rev-vdW-DF2 run on Ta(NH)I4 adsorbed on N-terminated ε-TaN(10-11) finished: adsorbate N–H bond length = 1.03 angstrom
rev-vdW-DF2 run on adsorbed Hf(NH)I4 on Hf/N-terminated HfN(100) (remark: the program warned about an electronic state) finished: adsorbate N–H bond length = 1.02 angstrom